We ran PBE0-D3(BJ) on r2SCAN+rVV10 geometries on one H2 molecule in Hf2Si2O5N2 glass (at one cell's lowest site, centred 2.5 Å from the nearest atom of the undisturbed glass, closest contact H to O 2.47 Å) (remark: not checked against measurements; a learned potential made the glass) and found that its incorporation energy relative to the isolated gas species (negative if bound) is 0.00 eV.